Calculated properties

According to r2SCAN+D4, Cu substituting for Si in Al2SiO5 in Pnnm (1 in 4) has a substitution energy E_sub of 10.24 eV.
At the DFT (r2SCAN) level, a calcium-on-strontium substitution (Ca_Sr) in Sr2AuZn4Ge3 in C222 (1 in 6) shows a lattice parameter a of 6.039 Å, a b of 6.087 Å, a cell length c of 10.86 Å, a doped-site bond distance d_avg, averaged over the 16 nearest neighbours of 3.350 Å and a relative change in mean atomic volume of -0.967 %.